First-principles data

We ran HSE06@PBE on zinc-blende aluminum monophosphide (-1.2% biaxial strain in the (001) plane) and found that its calculated smallest direct gap is 4.230 eV. As measured, unstrained AlP (zincblende, F-43m) has a smallest direct gap of 3.63 eV (4 K, optical).
We ran PBEsol on rock-salt potassium iodide (at 4 GPa) and found that its calculated smallest direct gap is 4.373 eV. Measurements on KI (rock salt, Fm-3m) at ambient pressure find a band gap of 6.34 eV (mostly low-temperature values).